Crystal & Symmetry & Method & Current spin polarization P (maximized over direction) [%] & max. AM spin splitting [eV] & Average altermagnetic (AM) splitting of opposite-spin bands [eV] \\
\hline
YFeO3 & P63/mmc & r²SCAN+U & 0.0 & 0.00 & 0.000 \\